First-principles data

Formula & Space group & Case & Method & Ionization potential [eV] & expt. \\
\hline
body-centered tetragonal ZnO(100) slab & - & 8.3 Å thick film & HSE06@PBE & 7.2 & ZnO (P63mc): ionisation energy 7.7 eV (hole-blocking layer, quoted as HOMO level) \\
trigonal InGaSe$_{2}$ (indium gallium selenide) & P3m1, No. 156 & ultrathin sheet, 2 monolayers & HSE06@PBE & 6.0 & - \\